Computed values

| Compound | Symmetry | Theory | Magnetization M [μ_B/atom] |
|---|---|---|---|
| Th4PaO10 | I4/m | r2SCAN meta-GGA | 0.1 |